DFT results

We ran PBE on a (100)-oriented LAO surface in I4/mcm, tetragonal (5.4 Å film) and found that its conduction band minimum below the vacuum level is 2.09 eV.
We ran r2SCAN on a (11-20)-oriented CuPt-ordered In2PAs surface (10.6 Å film) and found that its conduction band minimum below the vacuum level is 4.04 eV.
When a sheet of MoO3-II in P21/m (2 layers) is calculated with vdW-DF-cx, the conduction band minimum below the vacuum level is 6.86 eV. Experiment gives MoO3 (Pnma) an electron affinity of 6.4 eV.
We ran LDA on a sheet of Mo3S4Se2 and found that its conduction band minimum below the vacuum level is 4.01 eV.
We ran PBE on a sheet of GaBi2SbTe6 and found that its conduction band minimum below the vacuum level is 4.84 eV.
When a (11-20)-oriented InGaAlAs3 surface in P3m1, trigonal (8.2 Å film) is calculated with revTPSS, the conduction band minimum below the vacuum level is 4.03 eV.
We ran HSE06@PBE on the (010) surface of GaAl3N4 in Cm (4.7 Å film) and found that its conduction band minimum below the vacuum level is 3.31 eV.
We ran PBE on a (11-20)-oriented CdZn4S4Se surface in R3m, rhombohedral (3.9 Å film) and found that its conduction band minimum below the vacuum level is 3.49 eV.
When a (001)-oriented pseudobrookite-type magnesium dititanate surface (15.0 Å film) is calculated with PW91, the conduction band minimum below the vacuum level is 3.88 eV.
We ran PBE on a (010)-oriented Ba2BiTaO6 surface in C2/m, monoclinic (12.2 Å film) and found that its conduction band minimum below the vacuum level is 2.65 eV.
When a (11-20)-oriented Mg3ZnO4 surface in R-3m, rhombohedral (4.5 Å film) is calculated with LDA, the conduction band minimum below the vacuum level is 4.08 eV.
We ran PBEsol on a (11-20)-oriented In2AlP3 surface in P3m1, trigonal (6.1 Å film) and found that its conduction band minimum below the vacuum level is 4.82 eV.